{"formula": "Al3BP4", "sg": "R3m", "case": "on the lattice of Al3BAs4", "xc": "PBEsol", "mean distance to the nearest neighbour [Å]": 2.295, "mean distance from the P site to its first shell of neighbours [Å]": 2.370}
{"formula": "tetragonal CdSc2Ag", "sg": "P4/mmm", "case": "lattice parameters set to CdY2Ag values", "xc": "r²SCAN", "mean distance to the nearest neighbour [Å]": 3.152, "mean distance from the Sc site to its 14 nearest neighbours [Å]": 3.401}
{"formula": "rhombohedral Zr2CSn", "sg": "R-3m", "case": "lattice parameters set to Ti2CSn values", "xc": "r²SCAN", "mean distance to the nearest neighbour [Å]": 2.378, "mean distance from the Zr site to its 3 nearest neighbours [Å]": 2.209}
{"formula": "monoclinic TaTiMo2", "sg": "C2/m", "case": "lattice parameters set to TaWMo2 values", "xc": "r²SCAN", "mean distance to the nearest neighbour [Å]": 2.751, "mean distance from the Ti site to its 8 nearest neighbours [Å]": 2.761}
{"formula": "Ag3TiF7", "sg": "Cm", "case": "on the lattice of Ag3HfF7", "xc": "r²SCAN", "remark": "doubtful: two programs disagree under PBEsol", "mean distance to the nearest neighbour [Å]": 2.059}
{"formula": "tetragonal ZrTa", "sg": "P4/nmm", "case": "lattice parameters set to ZrMo values", "xc": "r²SCAN", "mean distance to the nearest neighbour [Å]": 2.838, "mean distance from the Ta site to its 13 nearest neighbours [Å]": 2.997}
{"formula": "tetragonal AlSb (aluminum antimonide)", "sg": "P4_2/mnm", "case": "lattice parameters set to GaSb values", "xc": "HSE06", "mean distance to the nearest neighbour [Å]": 2.648, "mean distance from the Al site to its 4 nearest neighbours [Å]": 2.666}
{"formula": "rhombohedral MgCd3Zn3S7", "sg": "R3m", "case": "lattice parameters set to MgCd3Zn3Se7 values", "xc": "r²SCAN", "mean distance to the nearest neighbour [Å]": 2.503, "mean distance from the S site to its 4 nearest neighbours [Å]": 2.560}
{"formula": "tetragonal ZrSe", "sg": "P4/nmm", "case": "lattice parameters set to ZrS values", "xc": "PBEsol", "mean distance to the nearest neighbour [Å]": 2.642, "mean distance from the Se site to its 6 nearest neighbours [Å]": 2.661}
{"formula": "tetragonal CdIn2S4 (cadmium indium sulfide)", "sg": "I-42m", "case": "applied [001]–[100] shear of +3%", "xc": "r²SCAN", "mean distance to the nearest neighbour [Å]": 2.490, "shortest distance from In to its first shell of neighbours [Å]": 2.481, "longest distance from In to its first shell of neighbours [Å]": 2.484}
{"formula": "tetragonal Pd2CuSn", "sg": "I4/mmm", "case": "-4.5% (010) biaxial strain, out-of-plane dimension fixed", "xc": "r²SCAN", "mean distance to the nearest neighbour [Å]": 2.661, "shortest distance from Pd to its first shell of neighbours [Å]": 2.661, "longest distance from Pd to its first shell of neighbours [Å]": 2.877}
{"formula": "K2LiGaF6", "sg": "Fm-3m", "case": "on the lattice of K2LiAlF6", "xc": "r²SCAN", "mean distance to the nearest neighbour [Å]": 2.079, "mean distance from the Ga site to its 6 nearest neighbours [Å]": 1.897}
{"formula": "tetragonal TaPdGe2", "sg": "P4/nmm", "case": "lattice parameters set to TaCuGe2 values", "xc": "r²SCAN", "mean distance to the nearest neighbour [Å]": 2.590, "mean distance from the Pd site to its 8 nearest neighbours [Å]": 2.564}
{"formula": "tetragonal Al4PAs2Sb", "sg": "P-4m2", "case": "lattice parameters set to Ga4PAs2Sb values", "xc": "r²SCAN", "mean distance to the nearest neighbour [Å]": 2.459, "mean distance from the Al site to its 4 nearest neighbours [Å]": 2.483}
{"formula": "SbSe", "sg": "P-3m1", "case": "on the lattice of SbS", "xc": "r2SCAN+D3(BJ)", "mean distance to the nearest neighbour [Å]": 2.800, "mean distance from the Se site to its first shell of neighbours [Å]": 2.851}
{"formula": "trigonal Ti3ZrC2As2", "sg": "P3m1", "case": "lattice parameters set to Ti3TaC2As2 values", "xc": "r²SCAN", "mean distance to the nearest neighbour [Å]": 2.284, "mean distance from the Zr site to its 3 nearest neighbours [Å]": 2.281}